We ran DFT-r2SCAN on Pb3S2BrCl (Cm) and found that its orientationally averaged electronic relative permittivity εr,∞ is 6.275 and its isotropically averaged refractive index n(λ → ∞) is 2.505.

When alpha-B (R-3m) (-2.4% biaxial strain in the (0001) plane) is calculated with DFT-PBEsol (remark: doubtful), the orientationally averaged electronic relative permittivity εr,∞ is 9.644 and the isotropically averaged refractive index n(λ → ∞) is 3.106. When unstrained B (beta-rhombohedral, R-3m) is measured, the electronic permittivity is 8.4 (polycrystal, short-wavelength side of the 21 um absorption band). When unstrained B (phase not stated) is measured, the refractive index is 3.4.

When CsI2Cl (R-3m) is calculated with DFT-PBEsol, the orientationally averaged electronic relative permittivity εr,∞ is 4.874 and the isotropically averaged refractive index n(λ → ∞) is 2.208.

We ran DFT-r2SCAN on BaTiNb2O8 (P-3m1) (+1.5% uniaxial strain along [11-20]) and found that its orientationally averaged electronic relative permittivity εr,∞ is 3.875 and its isotropically averaged refractive index n(λ → ∞) is 1.968.

We ran DFT-r2SCAN on Ba3SrH6Br2 (Cm) and found that its orientationally averaged electronic relative permittivity εr,∞ is 3.933 and its isotropically averaged refractive index n(λ → ∞) is 1.983.

When Ca2AsF (Pmmn) is calculated with r²SCAN+D4, the orientationally averaged electronic relative permittivity εr,∞ is 5.843 and the isotropically averaged refractive index n(λ → ∞) is 2.417.

We ran r²SCAN+D4 on Sb3AsN4O4 (P1) and found that its orientationally averaged electronic relative permittivity εr,∞ is 3.895 and its isotropically averaged refractive index n(λ → ∞) is 1.974.

We ran DFT-r2SCAN on KNa2H3 (Immm) and found that its orientationally averaged electronic relative permittivity εr,∞ is 2.722 and its isotropically averaged refractive index n(λ → ∞) is 1.650.

When CsSnTeS2 (P1) is calculated with DFT-PBEsol (remark: doubtful), the orientationally averaged electronic relative permittivity εr,∞ is 6.087 and the isotropically averaged refractive index n(λ → ∞) is 2.467.

When Al2BiSbO8 (Cmmm) is calculated with DFT (LDA) (remark: doubtful), the orientationally averaged electronic relative permittivity εr,∞ is 5.084 and the isotropically averaged refractive index n(λ → ∞) is 2.255.

When hafnium germanate (HfGeO4) (I41/amd) is calculated with HLE16, the orientationally averaged electronic relative permittivity εr,∞ is 3.921, the isotropically averaged refractive index n(λ → ∞) is 1.980 and the birefringence (ne − no) is 0.099.

We ran DFT-PBEsol on Sn3Mg3Se5Te (P3m1) (remark: doubtful) and found that its orientationally averaged electronic relative permittivity εr,∞ is 8.286 and its isotropically averaged refractive index n(λ → ∞) is 2.878.